Calculations on Li₂Na₂K₃RbTe₄ (space group Fmm2) with DFT-PBEsol yield an electron effective mass m* of 0.22 m_0.